DFT results

According to DFT (r2SCAN), the Σ17 (334)[1-10] symmetric tilt grain boundary in fcc Ag (remark: not checked against measurements; a lower structure may exist; may depend on the cell's size) has a W_sep (to plain, relaxed crystal faces) of 1.62 J/m².